First-principles data

r²SCAN+rVV10 on rescaled rev-vdW-DF2 geometries run on H out-diffusion at the stepped Ir(211) surface, 15.1 H/nm² adlayer (11 per cell), initial state: weakest-bound atom at its most stable site up to 2.15 Å deep, final state: at its most stable surface site, others adsorbed throughout (remark: not checked against measurements; a lower route may have been missed) finished: Ea (overall, without ZPE) = 0.00 eV
optB88-vdW//rev-vdW-DF2 run on CH3CHCH2N(CH3)CH3(a) → CH3CHCH2(a) + N(CH3)2(a) at the Al-terminated Ni2Al3(10-11) surface (remark: not checked against measurements) finished: reaction energy for separately adsorbed reactants and products = -0.94 eV
HISS run on Co on Si's site near the interface of pseudomorphic Si0.75Ge0.25 on Si(001), 2.1 Å from interface 1 on the Si0.75Ge0.25 side, site with 4 Si neighbors (remark: one site in one model; not converged with the cell's size) finished: effective correlation energy U_eff at charge state 0 = 0.73 eV
r²SCAN+rVV10 run on a-SiO2 (1.4 free OH nm⁻²), etch step (*O)3SiF + HF(g) + NH3(g) → (*O)2SiF2 + *OH + NH3(g) (HF breaking the Si-O back bond, with NH3 as the proton's relay), at the silicon atom that originally has one 1.58 Å Si-F bond and 1.62, 1.64 and 1.66 Å Si-O bonds, losing the 1.66 Å bond, 1.45 nm² per cell (remark: one patch of a glass that a learned potential made; one site of one small amorphous model; other bonds change too; the surface is metastable, as it has a lower form) finished: calculated electronic gap of the thin product slab (surface states included, no gas-phase products present) = 5.73 eV